Calculated properties

amorphous oxide with a metal composition of In:Ga:Zn = 1:4:1, Ga atom (bonded to 5 O; 2.70 Å from the defect) at an O vacancy holding two H (charge +2; as one H on metal and a hydroxyl; the missing O was bonded to 3 Ga; nearest metals Ga at 1.5 Å, Zn at 2.9 Å, Ga at 3.0 Å, Ga at 3.0 Å and Ga at 3.0 Å); LAK on r²SCAN geometries (remark: such values missed their lab check; a learned potential made the glass; includes a lasting rearrangement of the glass); C_Q(⁷¹Ga): -9.2 MHz
near-interface Si dangling bond with three N back-bonds at Si3N4 on both polar faces of Al0.25Ga0.75N, 5.1 Å into the amorphous Si3N4 from interface 2, the N face, (000-1), of Al0.25Ga0.75N against Si3N4, total charge 0, reaction: among the atoms of Si-H + NH3, a step that breaks Si-H, Si-H and N-H and forms Si-H, Si-H and H-N; r²SCAN+rVV10 (remark: one path at one site in one model; not checked against measurements); ΔEIS relative to a lone neutral passivated DB and NH3 gas: 0.22 eV; E_final − [E(isolated neutral passivated site) + E(NH3, gas)]: 0.22 eV
oxygen vacancy near the a-HfO2/a-Al2O3 interface, 1.9 Å into the amorphous HfO2 from interface 1, at a site bonded to 3 Hf; TASK (remark: one site in one model; the same calculation in HSE06 missed its lab check); effective correlation energy U for defect charge q = 0: 0.13 eV; effective correlation energy U for defect charge q = -1: 0.36 eV
substitutionally Hg-doped Σ9 (221)[1-10] symmetric tilt boundary in fcc Al, one Hg atom per 0.48 nm² of boundary, pulled along its normal at 0 K with the lateral lattice held, 80-site bicrystal 5.6 Å across at its narrowest with boundaries 14 Å apart, strain counted from the clean bicrystal's length, tension positive; RPBE (remark: not fully relaxed); σn at ε = 18%: 4.0 GPa; σn at ε = 21%: 4.1 GPa
the gas-phase protolysis Nb(N(CH3)2)5 + H2O2 → Nb(N(CH3)2)4(OOH) + HN(CH3)2; ωB97X-D3(BJ); Nb-O distance (new bond, first product): 2.01 angstrom; first-product Mayer bond order for the newly created Nb–O bond: 1.09; Hirshfeld stockholder charge on the first product's niobium atom: 0.84 e; r_H–N (new bond in product 2): 1.01 angstrom; MBO of the newly formed H–N bond in product 2: 0.98
initially clean NiSi(010) (Pnma setting, b the shortest axis) after adsorption of 7.1 S/nm², reaction S(g) → S(surface), 1.13 nm² cell; RPBE//r²SCAN+rVV10 (remark: not checked against measurements; a rebuilt layer, which a real surface needn't reach; the starting surface has a lower form); avg. reaction energy, zero to current coverage: -4.20 eV
F on N's site in free-standing monolayer h-BN; dielectric-dependent range-separated hybrid r²SCAN (remark: a charge is only barely stable; such values missed their lab check); charge-state transition level (1+/2+) referenced to the VBM: 1.18 eV; (+2/+1) transition level referenced to vacuum: -6.67 eV; charge-state transition level (0/1+) referenced to the VBM: 1.31 eV; (+1/0) transition level referenced to vacuum: -6.54 eV
rutile TiO2–ZrO2 with (101) superlattice ordering, 3 and 1 cation planes in turn, stress-free, space group P21/c, the ideal rutile cell's axes; r²SCAN+rVV10 (remark: not checked against measurements; the rutile cell can't hold a distortion that may lower it); lattice parameter a: 4.641 angstrom; unit-cell edge length b: 4.660 angstrom; c-axis lattice constant: 3.033 angstrom; V_cell/Z: 32.80 Å3; greatest deviation of any interaxial angle from 90°: 0.2 °
zinc blende ZnS in F-43m, Pt atom occupying a Zn lattice site; G0W0@r²SCAN + r²SCAN relaxation energies (remark: spin-orbit coupling matters here, and is left out; less sure for a partly filled d or f shell; the host's gap may be too narrow; not converged with the cell's size; not checked against measurements); charge-state transition level (2-/1-) referenced to the VBM: 3.07 eV
4H-SiC in P63mc, S on C's site next to interstitial O, 4H polytype, charge +1, spin 1/2, on the quasi-cubic site of C, about C1 symmetry, nucleus: S with 4 Si at 2.17 to 2.30 Å, part of the defect, 5.59 Å from the atom with the most spin; DD-PBE0 on HSE06 geometries (remark: this charge is never the stable one; the isotropic part lacks core polarization); isotropic ³³S hyperfine constant: 0.61 MHz; dipolar part T of the ³³S hyperfine tensor (A∥ = A_iso + 2T): 0.15 MHz
HI on Si-terminated NbSi2(10-12) with 5.2 I atoms per nm² preadsorbed, 1.53 nm² cell; r²SCAN+rVV10//rev-vdW-DF2 (remark: the same calculation in rev-vdW-DF2 missed its lab check on clean surfaces); adsorption energy, with more negative values meaning stronger binding: -0.55 eV; change in E_ads with respect to the pristine surface (positive = less strongly bound): -0.16 eV
AlH(CH3)2 adsorbed on an Al/Sc-terminated Al3Sc(111) slab already carrying 2.5 Me-amd per nm², 2.03 nm² cell, Me-amd: N,N'-dimethylacetamidinate; rev-vdW-DF2 (remark: this method missed its lab check on clean surfaces); adsorption energy, with more negative values meaning stronger binding: -1.63 eV
a-InGaZnO4, O atom (neighbours Ga at 1.91 Å (which has 5 O), Zn at 2.01 Å (4 O), In at 2.18 Å (6 O); 2.69 Å from the defect) at an O vacancy with one H 2.7 Å away (charge 0; as H on metal; the missing O was bonded to 1 In, 1 Ga and 1 Zn; the metals nearest to the vacant site are In at 2.0 Å, Zn at 2.1 Å, Zn at 2.3 Å, Zn at 3.1 Å and In at 3.2 Å); HSE06 on r²SCAN geometries (remark: not checked against measurements; a learned potential made the glass; the structure isn't a minimum in HSE06; it may ionize in a larger cell; this form is never the stable one in HSE06); Fermi contact coupling A_iso of ¹⁷O: -99.0 MHz; smallest-magnitude principal component of the oxygen-17 hyperfine interaction: -91.0 MHz; ¹⁷O hyperfine tensor eigenvalue of second-largest magnitude: -91.0 MHz; largest-magnitude principal value of the ¹⁷O hyperfine tensor: -116 MHz
initially bare Si(111), with adatoms and rest atoms (2×2), after adsorbing 1.3 Br per nm², 1.53 nm² cell; r²SCAN+rVV10 (remark: from a provisional projection); ICOHP(Br-Si), mean for added Br bonded to 1 Si: -5.96 eV; mean ICOBI per Br–Si bond, added Br with 1 Si neighbours: 0.88
a Ga dangling bond (backed by three As) with added F near the interface of HfO2 on GaAs(110), 0.9 Å into the GaAs from interface 2, the lower (110) face of GaAs against HfO2; HSE06 hybrid DFT (remark: one site in one model; the passivant also bonds to other atoms); total spin magnetic moment (q = 0): 0.00 μ_B; minimum bond length at the F atom (F–Ga bond), charge state 0: 1.866 angstrom; IAO atomic charge of F for the defect in charge state 0: -0.54 e
HfO2 on Si(001), O vacancy with added F (charge +1; 0.5 Å into the amorphous HfO2 from the interface; nearest its centre are F at 0.0 Å, Si at 1.7 Å and O at 2.5 Å) in a stack; PBEsol on HSE06 geometries (remark: atoms' shifts narrowly missed their lab check; one small model of the interface); defect-induced Si 2p core-level binding-energy shift without final-state effects, for an individual atom 1.7 Å from the defect centre: 0.15 eV; defect-induced O 1s core-level binding-energy shift without final-state effects, for an individual atom 2.5 Å from the defect centre: -0.16 eV; defect-induced Hf 4f core-level binding-energy shift without final-state effects, for an individual atom 2.7 Å from the defect centre: 0.03 eV; defect-induced O 1s core-level binding-energy shift without final-state effects, for an individual atom 3.0 Å from the defect centre: 0.31 eV; defect-induced Si 2p core-level binding-energy shift without final-state effects, for an individual atom 3.1 Å from the defect centre: 0.48 eV; defect-induced O 1s core-level binding-energy shift without final-state effects, for an individual atom 3.2 Å from the defect centre: 0.18 eV